First-principles data

We ran DFT-HSE06 on Mg2Sn2PAs3 (Pm, #6) (remark: doubtful: it includes the strain energy of another functional's geometry) and found that its ΔE relative to the C2 configuration is 39.54 meV atom⁻¹. We ran DFT-r2SCAN on Sc3InGa2N6 (Amm2, #38) (remark: doubtful) and found that its effective mass of electrons is 0.38 m_0. When Ti2AlO (P63/mmc) is calculated with DFT-HSE06, the E_f is -1.52 eV atom⁻¹. We ran DFT-r2SCAN on ordered Mg0.125Zn0.875O (Cm, #8) ((100) plane strained biaxially by -1.6%) and found that its calculated band gap is 1.52 eV. We ran DFT-PBEsol on BeHg2ZnTe4 (R3m, #160) (remark: doubtful: the gap is so narrow that the bands may be crossed or inverted) and found that its calculated direct band gap is 0.030 eV. When PbHg2SSe2 (Cmc21, #36) is calculated with mBEEF, the average volume per atom is 31.5 Å³ per atom. When Cs2LiMnI6 (P-3m1) is calculated with PBEsol+SOC, the near-Fermi-level density of states (DOS, window half-width ≈ 0.2 eV) is 0.314 states/eV per atom, the maximum local spin moment is 3.892 μB and the largest absolute orbital contribution to an atom's magnetic moment is 0.072 μB. We ran MS2 on Mg2Sc2O5 (P63/mmc, #194) and found that its hole conductivity effective mass (directional harmonic mean) is 1.630 m_0. When TiRuPtAl (I-4m2, #119) is calculated with DFT (LDA), the near-Fermi-level density of states (DOS, window half-width ≈ 0.2 eV) is 0.290 states/eV per atom and the average band velocity magnitude at EF is 5.881 10⁵ m/s. When C8H26Al2N4 (P-1, #2) is calculated with r²SCAN+D3(BJ) (remark: doubtful: the cell isn't fully relaxed), the calculated band gap is 4.09 eV. When HfZrTa2N4 (R3m, #160) is calculated with DFT-PBEsol, the average volume per atom is 11.0 Å³ per atom. We ran DFT-r2SCAN on Y4Cu2ZnGa (R-3m, #166) and found that its near-Fermi-level density of states (DOS, window half-width ≈ 0.2 eV) is 0.665 states/eV per atom, its isotropic shear modulus μ (Hill approximation) is 35.67 GPa, its VRH Young's modulus is 91.65 GPa, its single-crystal elastic constant C11 is 123.0 GPa, its single-crystal elastic constant C12 is 47.87 GPa and its single-crystal elastic constant C13 is 43.97 GPa.